Calculated properties

| Formula | Case | Method | Remark | Shortest N-Al bond distance [angstrom] | Longest N–Al bond length [angstrom] | Interatomic distance of the N-Si bond (substrate to adsorbate) [angstrom] |
|---|---|---|---|---|---|---|
| bare, unpassivated (101̄0) AlN | surface N atom (bonded to 3 Al, and to Si of the adsorbate; 0.2 Å above the adsorbate-free surface's top heavy atom) beside reacted SiMe3Cl (split into C3H9Si (on Al and N) and Cl (on Al)), coverage 1.08 × 10¹⁴ cm⁻² | r²SCAN+rVV10 | other products may be lower | 1.94 | 1.95 | 1.78 |